Calculated properties

Task: estimate the r2SCAN on r2SCAN+rVV10 geometries result for one NH3 molecule in a-SiO2 (at one cell's limiting aperture, a ring window of 9 Si and 9 O atoms, centered 2.48 Å from the closest atom of the undeformed glass, nearest contact H–O 2.27 Å) (remark: not checked against measurements; a learned potential made the glass).
Answer: bottleneck energy of the easiest permeation path through the glass, relative to the permeant in vacuum 0.17 eV and diffusion energy barrier ΔE_diff (top of the easiest pathway through the glass, with the lowest-energy site as zero) 0.80 eV

Task: estimate the r2SCAN+rVV10 result for one H2O molecule in porous organosilicate glass (SiCOH) with two methyl groups to three Si (modelled as Si27C18O45H54) (at one cell's bottleneck, centred 2.07 Å from the nearest atom of the undisturbed glass, closest contact H to O 1.98 Å) (remark: this method missed its lab check on average over such films; the glass is a bond-switching model).
Answer: bottleneck energy of the easiest permeation path through the glass, relative to the permeant in vacuum -0.33 eV, diffusion energy barrier ΔE_diff (top of the easiest pathway through the glass, with the lowest-energy site as zero) 0.13 eV and ZPE-corrected minus uncorrected permeation barrier 0.09 eV